Simulation summary

According to HSE06 ΔSCF on r²SCAN geometries, V_{Hf}–Ti_{Hf} in tetragonal HfSiO4 (I4_1/amd) (charge 0, atom: Ti with 7 O at 1.84 to 2.18 Å, part of the defect) (remark: such values missed their lab check, which had only other elements) has a Ti 2p BE shift referenced to the titanium-on-hafnium defect with charge 0 of -0.31 eV.

At the PBEsol ΔSCF on r²SCAN geometries level, the Ir_{Ti} defect in rutile (TiO2) (charge -1, atom: Ti with 6 O at 1.90 to 2.00 Å, 2.9 Å from the defect) (remark: such values missed their lab check, which had only other elements; less sure, as charge may have moved towards the hole) shows a Ti 2p core-level binding energy shift from the defect-free crystal of -0.46 eV.